We ran ωB97M-V//ωB97X-D3(BJ) on the gas-phase dissociative ionization e⁻ + CF3CH2OCF2CHF2 → CHF2CF2OCHCF3⁺ + H + 2 e⁻ (parent molecule: 1,1,2,2-tetrafluoroethyl 2,2,2-trifluoroethyl ether) and found that its thermodynamic energy threshold E_thr at 0 K is 12.54 eV.
When dissociative electron attachment to gas-phase CH2BrI yielding H⁻ and CHBrI is calculated with CCSD(T)//ωB97X-D3(BJ) (remark: not checked against measurements), the thermodynamic energy threshold E_thr at 0 K is 3.38 eV.
When the gas-phase ion-pair formation e⁻ + SeMe(NCO) → SeMe⁺ + NCO⁻ + e⁻ is calculated with r²SCAN-D4//ωB97X-D3(BJ) (remark: not checked against measurements), the thermodynamic energy threshold E_thr at 0 K is 7.98 eV.
When the gas-phase dissociative ionization e⁻ + AlMe2(acac) → AlMe(acac)⁺ + CH3 + 2 e⁻ (acac: acetylacetonato) is calculated with ωB97M-V//ωB97X-D3(BJ) (remark: not checked against measurements), the thermodynamic energy threshold E_thr at 0 K is 8.62 eV.